{"formula": "O-vacancy defect near the interface of an amorphous Al₂O₃ film on amorphous InGaZn₄O₇", "case": "3.7 Å into the amorphous InGaZn4O7 from interface 1, at a site bonded to 1 In + 3 Zn", "xc": "HISS", "remark": "one site in one model; not converged with the cell's size; a lower structure may be missing; the same calculation in HSE06 missed its lab check", "effective correlation energy U (charge +1) [eV]": -1.12}
{"formula": "near-interface trivalent silicon (two Si back bonds, one O back bond), Al₂O₃ on Si(001)", "case": "0.6 Å into the Si from interface 2, the lower (001) face of Si against Al2O3, Fermi level at the VBM of Si, against H2 molecules", "xc": "DFT (r2SCAN)", "remark": "one site in one model; not checked against measurements", "formation energy from the H-passivated site (charge +1) [eV]": 1.14, "formation energy from the H-passivated site (charge 0) [eV]": 1.14, "formation energy from the H-passivated site (charge -1) [eV]": 1.42}